{"compound": "Na4BaAs2", "space_group": "R-3m", "system": "+3% biaxial strain in the (10-10) plane", "method": "HSE", "atomic volume [Å3/atom]": 28.2}
{"compound": "C26H12F2N2O4", "space_group": "P21/c", "system": "at 1 GPa", "method": "HISS", "calculated E_gap [eV]": 2.61}
{"compound": "PuIn2", "space_group": "Fd-3m", "method": "MACE-MPA-0 (machine-learned potential)", "heat of formation [eV atom⁻¹]": -0.23}
{"compound": "Co2Ni2CuAl5", "space_group": "P2/m", "method": "SevenNet-l3i5 (machine-learned potential)", "min. optical phonon freq. at Γ (imag. as negative) [1/cm]": 95.82}